Calculated properties

Calculations on Zn$_{6}$Au$_{2}$CuTa$_{3}$ (space group Cmmm, no. 65) with TM (remark: doubtful: the cell isn't fully relaxed) yield a mean atomic volume of 15.0 Å³ per atom.